The (0 1 0) facet of Pt$_4$Pd$_3$ (#71) (9.8 Å thick layer) was studied in LDA, where its density of states within about 0.2 eV of the Fermi level equals 1.937 states/eV per atom.
The (1 1 0) facet of Ir$_7$Rh$_3$ (#12) (11.0 Å thick layer) was studied in GGA-PBEsol, where its density of states within about 0.2 eV of the Fermi level equals 1.200 states/eV per atom.
Within OFR2, the (0 0 1) facet of LaRhSn$_2$ (#63) (9.2 Å thick layer) is found to have a density of states within about 0.2 eV of the Fermi level of 0.719 states/eV per atom.
Within BEEF-vdW, the (0 0 1) facet of ScCu$_2$Si (#63) (9.5 Å thick layer) is found to have a density of states within about 0.2 eV of the Fermi level of 0.290 states/eV per atom.
Within HSE, the (1 1 0) facet of MgRhCuSn (#216) (11.1 Å thick layer) is found to have a density of states within about 0.2 eV of the Fermi level of 0.323 states/eV per atom.
The (001) surface of PtSbSe (P213) (9.5 Å film) was studied in GGA-PBEsol, where its density of states within about 0.2 eV of the Fermi level equals 0.355 states/eV per atom.
NdScGe (I4/mmm) was studied in r²SCAN, where its density of states within about 0.2 eV of the Fermi level equals 0.867 states/eV per atom, its spin polarisation near the Fermi level equals 78.81 % and its largest spin moment on one atom equals 3.435 μB.
The (1 0 0) facet of SrCa$_2$Ga$_2$ (#139) (14.5 Å thick layer) was studied in LDA, where its density of states within about 0.2 eV of the Fermi level equals 0.869 states/eV per atom.